| Crystal | Symmetry | Theory | Remark | E<sub>f</sub> [eV per atom] |
|---|---|---|---|---|
| monoclinic In<sub>4</sub>Pb<sub>3</sub>GeTe<sub>4</sub> | Cm | hybrid DFT (HSE06) | doubtful: it includes the strain energy of another functional's geometry | -0.2 |